Simulation summary

At the DFT (PBEsol) level, CuCoBa4O6 (space group C2/m) (remark: doubtful: the cell and its end members may not have kept one structure) shows an enthalpy of mixing ΔH_mix from the Immm end members Ba2CuO3 and Ba2CoO3 of -26.96 meV per atom.